Simulation summary

In2GaAlP4 (Cm) by HSE06@PBE => calculated smallest direct gap 1.738 eV
Ga₃P₂As (#44) by HSE06@PBE => calculated smallest direct gap 2.223 eV
Si₃GeSn₂(100) surface (#44), H-terminated 4.1 Å slab by LDA => calculated smallest direct gap 1.258 eV
corundum-type In₂O₃(0001) surface (#167), film 12.1 angstroms in thickness by rVV10 => calculated smallest direct gap 1.194 eV; vs experimental value: bulk In2O3 (cubic bixbyite, Ia-3): optical gap = 3.75 eV
Na2Te, (110) film, about 8 Å thick, with Li for the outermost Na by PBE+D3(BJ) => calculated smallest direct gap 2.237 eV
AlAsN₂O (#9) by r2SCAN+D3(BJ)-ATM => calculated smallest direct gap 3.780 eV
dreyerite (BiVO₄), (110) slab, film 5.2 angstroms in thickness by PBE+U => calculated smallest direct gap 3.220 eV
SnGe₂C₃ (#44) by r²SCAN => calculated smallest direct gap 1.906 eV